Simulation summary

amorphous InGaZnO4 (cooled at 3 K/ps), Zn atom (bonded to 4 O; 3.40 Å from the defect) at an O vacancy holding one H (charge -1; as H on metal; the missing O was bonded to 2 In, 1 Ga and 1 Zn; nearest metals In at 1.3 Å, In at 2.1 Å, Ga at 2.3 Å, Zn at 2.7 Å and Ga at 3.4 Å) by LAK on r2SCAN geometries (remark: such values missed their lab check; a learned potential made the glass; metals trap two of the electrons, and in HSE06 such forms are almost never as stable as charge +1) -> quadrupole coupling C_Q of ⁶⁷Zn 22.4 MHz